According to HSE06 on r²SCAN geometries, an O atom (bonded to 2 In and 1 Ga at 1.85 to 2.12 Å) in amorphous In-Ga-Zn oxide (In:Ga:Zn = 5:1:3) (defect-free, quenched sample 4) (remark: such values missed their lab check; a learned potential made the glass) has a quadrupole coupling C_Q of ¹⁷O of 6.28 MHz.

At the B3LYP-D4/C-PCM level, the initial intermediate in the scission of the Si-N bond of Si(OH)₂F-NHSiH₃, a molecular model of silicon nitride, by H₃PO₄(aq) (3 further explicit waters, etchant at 1 mol/L, associative path; at this point: adduct) shows a Si-N distance (bond to the leaving group) of 1.737 Å.

According to r²SCAN+rVV10//rev-vdW-DF2, the elementary step cyclo[CCHCH(O)CH₂CH₂CH]* + O* -> cyclo[CCCH₂CH₂CH(O)CH]* + OH* on the W(110) surface (remark: the same calculation in rev-vdW-DF2 missed its lab check) has an activation barrier from the separately adsorbed reactants of 1.17 eV.

At the PBEsol ΔSCF on r²SCAN geometries level, nitrogen substituting for arsenic adjacent to a gallium monovacancy in GaAs (charge -3, atom: As with 3 Ga at 2.41 to 2.42 Å, 2.2 Å from the defect) (remark: such values missed their lab check; one k-point can split like atoms by about 0.3 eV) shows a core-level As 3d binding-energy shift (relative to the perfect crystal) of -1.23 eV.

According to HSE, magnesium substituting for zinc adjacent to a zinc-on-gallium antisite in monoclinic InGaZnO₄ (P2/m, no. 10) (Ga and Zn ordered in rows, charge 0, spin 1/2, about C1 symmetry, nucleus: Zn with 4 O at 1.94 to 1.99 Å, part of the defect, 2.54 Å from the atom with the most spin) has a quadrupole coupling eQVzz/h of ⁶⁷Zn of 6.01 MHz, a field-gradient asymmetry η of 0.19, a net spin on the atom (in its Voronoi cell) of 0.007 electrons, a net s spin on the atom (in its PAW sphere) of -0.005 electrons, a net p spin on the atom (in its PAW sphere) of -0.006 electrons and a net d spin on the atom (in its PAW sphere) of 0.019 electrons.

According to ωB97X-D3(BJ), the saddle point for HfCl₄ + SiH₃NHSiH₃ → Hf(N(SiH₃)₂)Cl₃ + HCl on the gas-phase potential energy surface (singlet path; second reactant: a molecular model of an imide bridge; surface modeled: silicon nitride) (remark: another of the model's groups binds in the highest saddle, which may lie too low) has a H-Cl distance (forming bond) of 1.35 Å and a H-Cl Mayer bond order (forming bond) of 0.81.

At the harmonic transition-state theory on optB88-vdW//rev-vdW-DF2 level, the reaction CH3NCH2O* + O* → CH3NCHO* + OH* on Cu(111) (remark: the same calculation in rev-vdW-DF2 missed its lab check on barriers) shows a log10 of the forward rate constant in s⁻¹ (200 °C, per site at unit coverages) of 6.6, a log10 of the forward rate constant in s⁻¹ (300 °C, per site at unit coverages) of 7.8, a log10 of the forward rate constant in s⁻¹ (400 °C, per site at unit coverages) of 8.7 and a log10 of the backward rate constant in s⁻¹ (300 °C, per site at unit coverages) of -5.2.

At the harmonic transition-state theory on RPBE//rev-vdW-DF2 level, Al(CH₃)₃* → Al(CH₃)₂* + CH₃* on Al/Sc-terminated Al₃Sc(111) with 10.3 Sc/nm² preadsorbed (surface cell area 1.16 nm²) (remark: the barrier may be too high, as the path starts above the reactants' lowest state; may be too fast, as any rise to the separated fragments isn't counted) shows a log10 of the reaction probability per collision from the gas (300 °C) of 0.0.